Simulation summary

According to HSE06, Sc3YO6 (scandium yttrium oxide) [P3m1] has a calculated band-gap energy of 5.12 eV.